Simulation summary

Calculations on the LiIrF6 (10-10) surface (R-3, rhombohedral) (4.5 Å slab) with DFT-HSE06 yield an EA of 7.5 eV.